Simulation summary

r2SCAN with a full core hole predicts that an O atom (of a hydroxyl; neighbours Zn at 2.00 Å (which has 4 O), In at 2.18 Å (6 O); H at 0.976 Å; 0.98 Å from the defect) at interstitial H (charge +1; as a hydroxyl; nearest metals Zn at 2.4 Å, Zn at 2.4 Å, In at 2.7 Å, In at 3.4 Å and Ga at 3.5 Å) in amorphous In-Ga-Zn oxide (In:Ga:Zn = 2:2:1) (1 eV broadening, energy scale calibrated to ZnO's measured peak) (remark: not checked against measurements; a learned potential made the glass) has a maximum cross-section σ_max of the 1st of 3 O K-edge absorption peaks of 1.16 Mb, an O K-edge XAS peak cross-section (peak 2 of 3) of 1.26 Mb and an absolute height of the 3rd of 3 oxygen K-edge absorption peaks of 0.43 Mb.
rev-vdW-DF2 predicts that the reaction BH2OC(CH3)(CHC(CH3)(O))* → BHOC(CH3)(CHC(CH3)(O))* + H* on Ir(111) (remark: this method missed its lab check; the barrier may be far too high, as the path may not begin at the reactant's lowest pose; an earlier saddle may be higher) has a reaction barrier measured from the adsorbed reactant of 0.33 eV and a saddle-point energy with respect to the gaseous reactant of -1.74 eV.